Calculated properties

compound & symmetry & system & theory & remark & isotropic hyperfine constant a(²⁵Mg) [MHz] & axial component b of the ²⁵Mg hyperfine tensor (A$_{∥}$ = A$_{iso}$ + 2b) [MHz] \\
\hline
MgO & Fm$\bar{3}$m, #225 & Ga on the Mg site paired with Sc on the Mg site, charge +1, spin 1/2, about C2v symmetry, nucleus: Mg with 6 O at 2.02 to 2.15 Å, 4.38 Å from the atom with the most spin, mean of 2 alike & PBEsol on HSE06 geometries & this charge is never the stable one; the isotropic part lacks core polarization & -8.41 & -0.32 \\
theta-Al$_{2}$O$_{3}$ & - & Mg on the Al site paired with Mg on the Al site, charge 0, spin 1, on the Al site with 6 O at a mean 1.93 Å and the Al site with 6 O at a mean 1.93 Å, about Ci symmetry, nucleus: Mg with 6 O at 1.96 to 2.13 Å, part of the defect, 2.13 Å from the atom with the most spin, mean of 2 alike & r²SCAN on HSE06 geometries & the isotropic part lacks core polarization & 0.99 & -0.10 \\